Simulation summary

* HBr/a-InGaZnO4 with 6.9 surface OH groups per nm², molecular adsorption, coverage 0.86 nm⁻²: r2SCAN+rVV10 (remark: one small patch, and a learned potential made the glass; the surface is metastable, as it has a lower form; at best metastable, as a reacted form is lower in r2SCAN+rVV10) net atoms-in-molecules (Bader) charge on the adsorbate -0.03 e, vacuum-level change caused by the adsorbate 0.23 eV